First-principles data

Q: What does DFT-r2SCAN give for Nb on Zn's site in zinc-blende ZnSe (space group F-43m)?
A: The distance from the Nb atom to its nearest neighbour, Se (charge +1) is 2.56 Å, the displacement of the Nb atom from the lattice site (charge +1) is 0.06 Å, the distance from the Nb atom to its nearest neighbour, Se (charge 0) is 2.57 Å and the displacement of the Nb atom from the lattice site (charge 0) is 0.18 Å.